Simulation summary

* 2H-AlN, Ag_Al, charge -1, spin 1/2, about C3v symmetry, nucleus: Al with 4 N at 1.89 to 1.91 Å, 7.09 Å from the atom with the most spin: PBEsol on HSE06 geometries (remark: the isotropic part lacks core polarization) ²⁷Al isotropic hyperfine coupling constant 8.86 MHz, ²⁷Al dipolar hyperfine coupling b (A_∥ = a_iso + 2b) 1.26 MHz
* alpha-Al2O3 in R-3c, C_Al–La_Al center, charge 0, spin 1/2, about C1 symmetry, nucleus: Al with 6 O at 1.76 to 2.05 Å, 2.44 Å from the atom with the most spin: hybrid DFT (HSE06) (remark: the isotropic part lacks core polarization) ²⁷Al isotropic hyperfine coupling constant 13.5 MHz, ²⁷Al dipolar hyperfine coupling b (A_∥ = a_iso + 2b) 1.18 MHz